Formula	Symmetry	System	Theory	Result
SnBi$_{4}$Te$_{7}$	#164	temperature: 600, bands: hse06	Boltzmann transport at a constant relaxation time (r²SCAN's bands fitted to HSE06's, with spin-orbit coupling)	undoped Seebeck coefficient at 600 K 76 uV/K
InZn$_{2}$CuSe$_{4}$	#121	-	Boltzmann equation in the hybrid HSE06	coherence (tunnelling) conductivity normalised to total κ$_{L}$ at 300 K (HSE06 + BTE) 1.88 %; κ$_{ph}$ anisotropy ratio (max/min, 300 K, HSE06-BTE) 1.04; smallest eigenvalue of κ$_{lat}$ (HSE06, phonon BTE, T = 300 K) 7.77 W m-1 K-1; average phonon linewidth-to-frequency ratio at 300 K from the Boltzmann transport equation with HSE06 1.70 %; Tr(κ$_{ph}$)/3 at 300 K at the HSE06 level 7.9 W m-1 K-1